Computed values

hexagonal ScIn3C3 in P-6m2, no. 187 was studied in DFT (PBEsol), where its elastic constant C33 equals 119.2 GPa, its elastic constant C44 equals 14.66 GPa, its Poisson's ratio (Hill average) equals 0.385, its longitudinal speed of sound in a polycrystal equals 4.643 km/s, its transverse speed of sound in a polycrystal equals 2.006 km/s and its elastic Debye temperature equals 259.9 K.
Within DFT (PBEsol), ZnSiO3 in R3c is found to have an elastic constant C33 of 382.3 GPa, an elastic constant C44 of 127.4 GPa, a highest zone-centre vibration of the computed cell of 812.7 cm⁻¹, a Poisson's ratio (Hill average) of 0.255, a longitudinal speed of sound in a polycrystal of 8.927 km/s and a transverse speed of sound in a polycrystal of 5.118 km/s.
Within DFT-LDA, KRbSn2O3 in R-3m is found to have an elastic constant C33 of 57.31 GPa, an elastic constant C44 of 17.47 GPa, a highest zone-centre vibration of the computed cell of 719.2 cm⁻¹, a Poisson's ratio (Hill average) of 0.205, a longitudinal speed of sound in a polycrystal of 3.787 km/s and a transverse speed of sound in a polycrystal of 2.307 km/s.
Within DFT-LDA, SnSi2Ge3 in P3m1 is found to have an elastic constant C33 of 159.6 GPa and an elastic constant C44 of 45.24 GPa.